First-principles data

one adsorbed Mn atom on an Al(100) substrate by r²SCAN+rVV10 -> distance to the nearest Al atom (at the easiest hop's saddle) 2.57 Å, height above the clean surface's outermost atom (at the easiest hop's saddle) 1.93 Å, magnitude of its Hirshfeld spin moment (at the easiest hop's saddle) 4.88 μB